PBEsol on HSE06 geometries gives a Si vacancy with added 2 H (charge -1; spin moment 1 μB; 3.4 Å into the 4H-SiC from the interface at the Si face (0001) of 4H-SiC; nearest its centre are H at 0.8 Å, H at 0.8 Å and C at 1.9 Å) in a stack of SiO2 on the polar faces of 4H-SiC (remark: atoms' shifts narrowly missed their lab check; one small model of the interface) a defect-induced C 1s XPS binding energy shift in the initial-state approximation, averaged over 2 atoms located 1.9 Å from the center of the defect of -0.79 eV, a defect-induced initial-state C 1s CLS of a single atom at 2.3 Å from the centre of the defect of -0.27 eV, a defect-induced initial-state C 1s CLS of a single atom at 2.4 Å from the centre of the defect of -1.67 eV, an initial-state contribution to the defect-induced Si 2p binding-energy shift ΔE_B, averaged over 2 atoms 2.9 Å from the defect center (algebraically lower of 2 distinct shifts at that distance) of -0.46 eV, a defect-induced Si 2p core-level binding energy shift (initial-state approximation, mean of 2 atoms at 2.9 Å from the defect centre, higher-valued of 2 groups there) of -0.42 eV and a defect-induced initial-state C 1s CLS of a single atom at 3.0 Å from the centre of the defect of -0.20 eV.